Calculated properties

dissociation of adsorbed H$_{2}$O$_{2}$ into 2 adsorbed OH on Ir(111) at a Cp precoverage of 1.9 nm⁻², slab area 1.61 × 10⁻¹⁴ cm² per cell by rev-vdW-DF2 (remark: this method missed its lab check on clean surfaces' barriers; the layer has a lower arrangement that the search missed) → E$_{a}$ from the adsorbed reactant 0.03 eV, E$_{a}$ of the reverse step, with the products adsorbed apart as the reference 2.58 eV